crystal, case, method, remark, result
bare (110)-oriented NiAl surface, "ordered monolayer of the carboxylic acid C8H8O2 (R-COOH → RCOO* + ½ H2, R = benzyl)", r²SCAN+rVV10 on rev-vdW-DF2 geometries, "not checked against measurements; a small difference, which magnifies errors", reaction energy per additional molecule as coverage goes from 3.46 to 4.33 nm⁻² (negative if favourable) -1.7 eV
"SiH2(NEt2)2 adsorbed on hydroxylated β-Ga2O3(010), with 5.8 terminal OH and 5.8 bridging OH per nm²", "coverage 0.49 per nm², reacted: split into SiC8H21N2 (on O) and H (on Ga), 1 Si-H bond opened", HSE06-D3//r²SCAN+rVV10, not checked against measurements; other products may be lower, "ΔE_ads, reactive, from the gas phase (exothermic < 0) -1.37 eV"
clean tantalum (110) surface, "ordered monolayer of the carboxylic acid C12H25NO2 (R-COOH → RCOO* + ½ H2, R = 11-aminoundecyl), molecules packed at 5.21 per nm², 2 to a cell", rev-vdW-DF2, "this kind of calculation missed its lab check; such changes were mostly too negative; a carboxylate has bent over, and binds through its carbon too", overlayer-induced change in work function ΔW -1.56 eV
the gas-phase ligand exchange AlH(CH3)2 + SiF4 → AlH(CH3)F + SiF3CH3, -, PBE0-D3(BJ)//ωB97X-D3(BJ), not checked against measurements, molar reaction enthalpy ΔrH at T = 298 K -68.9 kJ mol⁻¹
bond scission in SiHI* yielding SiI* + H* on Si-terminated HfSi(210) (axes chosen so that b < c < a), -, optB88-vdW//rev-vdW-DF2, not checked against measurements, reaction energy with each species adsorbed separately 0.24 eV
diamond cubic silicon, "complex formed by a substitutional Ge dopant and F at an interstitial site (Ge_Si–F_i), overall spin moment 1 μB when the defect charge is 0, 0 μB when it is -1, metastable arrangement when it is -1", HISS, "one charge is never the lowest (negative U); it has rearranged away from the named sites; the pair isn't bound at some charges; one charge would lose its carrier to a band; such barriers missed their lab check, and real ones can be far lower", "height of the crossing point above the initial-state minimum in the configuration coordinate diagram, electron capture at q = 0 0.09 eV; electron capture barrier from Marcus theory (initial charge state 0) 0.09 eV"
theta-aluminum oxide, "complex formed by a substitutional Mg impurity at the Al site and a substitutional Si impurity at the Al site (Mg_Al–Si_Al), charge +1, spin 1/2, on the Al site with 4 O at a mean 1.77 Å and the Al site with 6 O at a mean 1.93 Å, about C1 symmetry, nucleus: Si with 4 O at 1.62 to 1.67 Å, part of the defect, 4.38 Å from the atom with the most spin", r²SCAN on HSE06 geometries, "HSE06, which gave the structure, may spread the hole too far", ∫(ρ↑ − ρ↓) dV over the atom's Voronoi cell 0.000 electrons
F out-diffusion at the Al-terminated θ-CuAl2(001) surface, "F adlayer at 5.5 at./nm² (4 at./cell), only the most weakly held atom starting below the surface, from its energetically preferred site within a depth of 2.15 Å to its preferred surface site", r²SCAN+rVV10 + harmonic transition-state theory on rescaled rev-vdW-DF2 geometries and vibrations, not checked against measurements; the saddle leads to a state with another adatom moved, log₁₀[k(200 °C)/s⁻¹] 5.5; log₁₀[k(300 °C)/s⁻¹] 6.8; log₁₀[k(400 °C)/s⁻¹] 7.8